First-principles data

When the gas-phase dissociative ionization e⁻ + InCl2(OSiH3) → InCl2 + SiH3O⁺ (rearranged) + 2 e⁻ is calculated with ωB97M-V//ωB97X-D3(BJ) (remark: not checked against measurements), the Eth (thermochemical, 0 K) is 9.78 eV.
When the gas-phase reaction Mo(cod)(CO)4 → Mo(cod)(CO)3 + CO (cod: 1,5-cyclooctadiene) is calculated with ωB97M-V//PBE0-D3(BJ) (remark: this method missed its lab check), the ΔH_diss(298 K) of the bond is 149.5 kJ mol⁻¹, the reaction Gibbs energy, ΔrG, at T = 298 K and p = 1 bar is 100 kJ mol⁻¹, the reaction Gibbs energy, ΔrG, at T = 500 K and p = 1 bar is 66 kJ mol⁻¹ and the reaction Gibbs energy, ΔrG, at T = 700 K and p = 1 bar is 33 kJ mol⁻¹.
We ran GGA-PBEsol on the band of the antisymmetric Si-C stretch of CH3 bonded to Si (mixed with the rock of CH3 bonded to Si; one mode per cell) at the reacting site after the step SiMe3(NMe2) → SiMe3* + NMe2* on bare α-Al2O3(0001) (1.4 nm² cell) (remark: not checked against measurements; the product may have lower forms; rough, from few k-points) and found that its integrated IR absorption intensity per cell, summed over both in-plane polarisations is 25 km/mol.
We ran ωB97X-D3(BJ) on gaseous SeMe(NCO)⁺ (doublet, cation of: (isocyanato)(methyl)selenium) and found that its centre-to-ligand Se–C distance is 1.911 Å, its d(Se–N) is 1.756 Å and its C–Se–N valence angle is 97 deg.
When the second intermediate in the aqueous cleavage of the Sn-O bond of Sn(OH)3-OIn(OH)2(H2O) (a cluster model of an oxide of In, Ga, Zn or Sn, such as IGZO or ITO) by H3PO4 (3 further explicit waters, etchant at 1 mol/L, a path on which the metal first binds the new group; at this point: with the bond whole and a new group other than water on the metal) is calculated with B3LYP-D4/C-PCM, the interatomic distance r(Sn-O) for the bond to the departing group is 2.135 Å.
We ran transition-state theory on RPBE with PBEsol's prefactor on a single Ir adatom at a close-packed step of Rh(100) (remark: the same calculation in r2SCAN+rVV10 missed its lab check on barriers) and found that its on-terrace surface-diffusion hopping rate per path at 25 °C is 1.1e-07 s⁻¹, its on-terrace surface-diffusion hopping rate per path at 100 °C is 0.00080 s⁻¹, its on-terrace surface-diffusion hopping rate per path at 250 °C is 21 s⁻¹ and its on-terrace surface-diffusion hopping rate per path at 400 °C is 6000 s⁻¹.
We ran HSE06 hybrid DFT on Na_{Zr} in ferroelectric orthorhombic zirconium oxide (remark: this charge state isn't settled) and found that its shortest Na–O separation, defect charge -3 is 2.20 Å and its Na off-site displacement, q = -3 is 0.06 Å.
We ran r2SCAN+rVV10//rev-vdW-DF2 on the reaction Si(CH3)(N(C(CH3)(NCH(CH3)2))(CH(CH3)2))* → iPr-amd* + SiCH3* on Cu(111) (iPr-amd: N,N'-diisopropylacetamidinate) (remark: the same calculation in rev-vdW-DF2 missed its lab check) and found that its activation barrier relative to the adsorbed reactant is 0.42 eV.
When Li on Zn's site in InGaZnO4 [P2/m] (Ga and Zn ordered in rows, charge -1, atom: O with 2 Ga at 1.87 Å, 1 Li at 2.02 Å and 1 Zn at 2.25 Å, 2.0 Å from the defect) is calculated with PBEsol ΔSCF on r2SCAN geometries (remark: such values missed their lab check), the O 1s XPS chemical shift vs. the equivalent site in the defect-free crystal is -0.75 eV and the O 1s core-level binding energy shift relative to the average over O sites in the perfect crystal is -0.48 eV.
We ran r2SCAN with HSE06 band edges on interstitial Ni in YAl3N4 [Cm] (an ordered alloy, in the growth that favours it most, with chemical potentials relative to the elements of 0 eV for Ni) (remark: a lower state may be missing; not checked against measurements) and found that its formation energy (charge +2, Fermi level at VBM) is -1.09 eV, its formation energy (charge +1, Fermi level at VBM) is 0.01 eV, its formation energy (charge 0, Fermi level at VBM) is 1.91 eV and its defect formation energy at mid-gap is 1.86 eV.
When gaseous AuCl(CNMe) (name: chloro(methyl isocyanide)gold) is calculated with binary-encounter-Bethe (BEB) theory on Hartree-Fock orbitals with an ωB97M-V threshold (remark: not checked against measurements; Hartree-Fock's electronic state may differ from DFT's), the Maxwellian-averaged ionization rate coefficient at an electron temperature of 2 eV is 5.1e-16 m³/s, the Maxwellian-averaged ionization rate coefficient at an electron temperature of 3 eV is 3.7e-15 m³/s, the Maxwellian-averaged ionization rate coefficient at an electron temperature of 5 eV is 2.2e-14 m³/s and the Maxwellian-averaged ionization rate coefficient at an electron temperature of 10 eV is 1.1e-13 m³/s.
When the (111) lamella of four hexagonal-stacked layers in cubic cadmium telluride (CdTe) [F-43m, No. 216] (for the two interfaces together) is calculated with HSE06 on r2SCAN geometries, the change in electron potential energy across the fault in the direction of the cation face is 0.032 eV.
We ran RPBE on rescaled r2SCAN geometries on an unsupported nanowire of diameter 0.78 nm with its axis along [111], made of cubic scandium trialuminide (Al3Sc) [Pm-3m, No. 221] (20-atom Al15Sc5 repeat unit) (remark: run without spin, though it may be magnetic) and found that its Fermi-level DOS per atom is 0.550 states/(eV atom).
When an ordered monolayer of the phosphonic acid C8H19O3P (R-PO(OH)2 → RPO3* + H2, R = octyl) on bare Mo(110) (4.09 molecules per nm², 2 per cell) is calculated with BEEF-vdW on rev-vdW-DF2 geometries (remark: this kind of calculation missed its lab check; such changes were mostly too negative), the ΔΦ is -1.12 eV.
When an O atom (bonded to 1 In and 3 Zn; 3.38 Å from the defect) at interstitial H (charge +1; as a hydroxyl; nearest metals Zn at 2.4 Å, Zn at 2.5 Å, Zn at 2.7 Å, Ga at 2.9 Å and In at 2.9 Å) in amorphous phase of In-Ga-Zn-O with 1:3:6 cation stoichiometry is calculated with r2SCAN meta-GGA (remark: such values missed their lab check; a learned potential made the glass), the ¹⁷O quadrupolar coupling constant C_Q is 3.68 MHz and the quadrupolar asymmetry parameter ηQ is 0.86.
When gaseous PdO (name: palladium monoxide) is calculated with ωB97M-V//ωB97X-D3(BJ), the ΔE_relax (cation, neutral geometry → cation geometry) is -0.04 eV and the E(anion//anion) − E(anion//neutral) is 0.00 eV.